First-principles data

rhombohedral PbBi$_2$Po$_2$S$_2$ (space group R$\bar{3}$m, #166) was studied in r2SCAN+rVV10, where its density equals 8.46 g/cm^3, its energy above the convex hull of competing phases equals 2 meV per atom and its crystal binding energy relative to isolated atoms equals 3.11 eV per atom.
monoclinic indium sulfide In$_2$S$_5$ (space group C2/m, #12) was studied in r2SCAN+rVV10, where its density equals 3.92 g/cm^3, its energy above the convex hull of competing phases equals 224 meV per atom and its crystal binding energy relative to isolated atoms equals 3.28 eV per atom.
Within DFT-r2SCAN, tetragonal scandium zirconium antimonide ScZrSb (space group I4/mmm, #139) (NM calculation) is found to have a density of 6.19 g/cm^3, a crystal binding energy relative to isolated atoms of 4.92 eV per atom and a DOS at E$_F$ of 1.077 per eV per atom.
tetragonal Ca$_2$ZnSi$_2$O$_7$ (space group P$\bar{4}$2$_1$m, #113) was studied in DFT-r2SCAN, where its density equals 3.42 g/cm^3, its energy above the convex hull of competing phases equals 8 meV per atom and its crystal binding energy relative to isolated atoms equals 5.90 eV per atom. As measured, Ca2ZnSi2O7 (P-421m) has a density of 3.4 g/cm³ (hardystonite).
hexagonal palladium boride Pd$_7$B$_3$ (space group P6$_3$mc, #186) was studied in DFT-PBEsol, where its density equals 10.73 g/cm^3, its energy above the convex hull of competing phases equals 12 meV per atom and its DOS at E$_F$ equals 0.36 per eV per atom.
α-BaCaAlF$_7$ was studied in DFT-r2SCAN, where its density equals 4.16 g/cm^3, its energy above the convex hull of competing phases equals -5 meV per atom and its crystal binding energy relative to isolated atoms equals 5.51 eV per atom.
Within r2SCAN+rVV10, rhombohedral lithium magnesium antimonide Li$_4$MgSb$_2$ (space group R3m, #160) is found to have a density of 3.46 g/cm^3, an energy above the convex hull of competing phases of 2 meV per atom and a crystal binding energy relative to isolated atoms of 2.69 eV per atom.
Within DFT-r2SCAN, cubic magnesium gold antimonide MgAuSb (space group F$\bar{4}$3m, #216) is found to have a density of 8.38 g/cm^3, an energy above the convex hull of competing phases of -75 meV per atom, a crystal binding energy relative to isolated atoms of 3.04 eV per atom and a DOS at E$_F$ of 0.13 per eV per atom.
Fe10OF19 (space group Amm2) was studied in r2SCAN+U, where its density equals 4.29 g/cm^3 and its energy above the convex hull of competing phases equals 10 meV per atom.
Within DFT-r2SCAN, Pd3Au5 (space group P-4m2) is found to have a density of 16.42 g/cm^3, an energy above the convex hull of competing phases of 3 meV per atom, a crystal binding energy relative to isolated atoms of 3.78 eV per atom and a DOS at E$_F$ of 0.31 per eV per atom.
orthorhombic strontium lanthanum telluride SrLa$_3$Te$_4$ (space group Cmmm, #65) was studied in r2SCAN+rVV10, where its density equals 6.14 g/cm^3, its energy above the convex hull of competing phases equals 26 meV per atom, its crystal binding energy relative to isolated atoms equals 4.95 eV per atom and its DOS at E$_F$ equals 0.56 per eV per atom.
tetragonal titanium nitride Ti$_4$N$_5$ (space group I4/m, #87) was studied in DFT-PBEsol, where its density equals 4.84 g/cm^3, its energy above the convex hull of competing phases equals 70 meV per atom and its DOS at E$_F$ equals 0.21 per eV per atom.
tetragonal potassium cadmium arsenide KCdAs (space group P4/nmm, #129) was studied in DFT-r2SCAN, where its density equals 4.55 g/cm^3, its energy above the convex hull of competing phases equals -102 meV per atom and its crystal binding energy relative to isolated atoms equals 2.16 eV per atom.
hexagonal Zr$_{36}$TaGe$_{17}$N$_{18}$ (space group P$\bar{6}$m2, #187) was studied in DFT-r2SCAN, where its density equals 7.18 g/cm^3, its energy above the convex hull of competing phases equals 169 meV per atom, its crystal binding energy relative to isolated atoms equals 6.32 eV per atom and its DOS at E$_F$ equals 0.40 per eV per atom.
Cu2ZnSnSe2S2 (space group C2) was studied in DFT-r2SCAN, where its density equals 5.18 g/cm^3, its energy above the convex hull of competing phases equals 18 meV per atom and its crystal binding energy relative to isolated atoms equals 3.44 eV per atom.
Within DFT-r2SCAN, orthorhombic calcium zirconium oxide CaZr$_2$O$_5$ (space group Cmcm, #63) is found to have a density of 4.26 g/cm^3, an energy above the convex hull of competing phases of 36 meV per atom and a crystal binding energy relative to isolated atoms of 7.06 eV per atom.
Within DFT-r2SCAN, tetragonal Y-Ti-Ni compound YTiNi (space group P4/nmm, #129) is found to have a density of 5.59 g/cm^3, an energy above the convex hull of competing phases of -33 meV per atom, a crystal binding energy relative to isolated atoms of 4.79 eV per atom and a DOS at E$_F$ of 0.99 per eV per atom.
Within DFT-r2SCAN, orthorhombic Cu$_2$ZnGeSe$_2$S$_2$ (space group Pmn2$_1$, #31) is found to have a density of 5.03 g/cm^3, an energy above the convex hull of competing phases of 7 meV per atom and a crystal binding energy relative to isolated atoms of 3.51 eV per atom.
Within DFT-r2SCAN, cubic Ta-Mn-Co compound TaMnCo$_4$ (space group F$\bar{4}$3m, #216) is found to have a density of 10.62 g/cm^3, an energy above the convex hull of competing phases of 39 meV per atom, a crystal binding energy relative to isolated atoms of 5.14 eV per atom and a DOS at E$_F$ of 0.85 per eV per atom.
Sb2SiTe4 (space group R-3m) was studied in r2SCAN+rVV10, where its density equals 6.09 g/cm^3, its energy above the convex hull of competing phases equals 111 meV per atom and its crystal binding energy relative to isolated atoms equals 2.91 eV per atom.
HfSiO4 (space group I41/amd) (no spin) was studied in DFT-r2SCAN, where its density equals 6.97 g/cm^3 and its crystal binding energy relative to isolated atoms equals 7.19 eV per atom. In the lab, HfSiO4 (hafnon, I41/amd) shows a density of 6.976 g/cm³ (X-ray).
Within DFT-r2SCAN, hexagonal rhodium tin boride Rh$_6$Sn$_4$B (space group P6$_3$/mmc, #194) is found to have a density of 9.74 g/cm^3, an energy above the convex hull of competing phases of -37 meV per atom, a crystal binding energy relative to isolated atoms of 5.19 eV per atom and a DOS at E$_F$ of 0.22 per eV per atom.
Within r2SCAN+U, GdCuW2O8 (space group P-1) is found to have a density of 7.86 g/cm^3 and an energy above the convex hull of competing phases of 11 meV per atom.
Within r2SCAN+rVV10, orthorhombic PdGeS (space group Pca2$_1$, #29) is found to have a density of 6.85 g/cm^3, an energy above the convex hull of competing phases of -43 meV per atom and a crystal binding energy relative to isolated atoms of 4.37 eV per atom.
MnIn7As8S32 (space group I-4) was studied in r2SCANh, where its density equals 3.28 g/cm^3 and its energy above the convex hull of competing phases equals 91 meV per atom.
monoclinic Er-Pd-Ga compound Er$_2$PdGa$_3$ (space group Cm, #8) was studied in DFT-r2SCAN, where its density equals 9.31 g/cm^3, its energy above the convex hull of competing phases equals 25 meV per atom and its DOS at E$_F$ equals 0.39 per eV per atom.
Within DFT-r2SCAN, orthorhombic Ca-Rh-Ga compound Ca$_3$RhGa$_3$ (space group Cmcm, #63) is found to have a density of 4.53 g/cm^3, an energy above the convex hull of competing phases of 74 meV per atom, a crystal binding energy relative to isolated atoms of 3.45 eV per atom and a DOS at E$_F$ of 0.58 per eV per atom.
hexagonal Mo-Ru compound MoRu$_7$ (space group P$\bar{6}$m2, #187) was studied in DFT-r2SCAN, where its density equals 12.15 g/cm^3, its energy above the convex hull of competing phases equals -11 meV per atom, its crystal binding energy relative to isolated atoms equals 6.25 eV per atom and its DOS at E$_F$ equals 0.75 per eV per atom.
Within DFT-r2SCAN, orthorhombic molybdenum iridium platinum boride Mo$_2$Ir$_2$PtB$_5$ (space group Amm2, #38) is found to have a density of 12.58 g/cm^3, an energy above the convex hull of competing phases of 217 meV per atom, a crystal binding energy relative to isolated atoms of 6.39 eV per atom and a DOS at E$_F$ of 0.30 per eV per atom.
Within DFT-r2SCAN, tetragonal La-Au-In compound LaAu$_4$In$_2$ (space group I4/mmm, #139) is found to have a density of 12.96 g/cm^3, an energy above the convex hull of competing phases of 18 meV per atom, a crystal binding energy relative to isolated atoms of 3.77 eV per atom and a DOS at E$_F$ of 0.29 per eV per atom.
cubic samarium thorium nitride SmTh$_3$N$_4$ (space group Pm$\bar{3}$m, #221) was studied in DFT-r2SCAN, where its density equals 11.03 g/cm^3, its energy above the convex hull of competing phases equals 4 meV per atom and its DOS at E$_F$ equals 0.34 per eV per atom.
Sc2GeN (space group P63/mmc) was studied in DFT-r2SCAN, where its density equals 4.78 g/cm^3, its energy above the convex hull of competing phases equals 100 meV per atom, its crystal binding energy relative to isolated atoms equals 5.61 eV per atom and its DOS at E$_F$ equals 0.27 per eV per atom.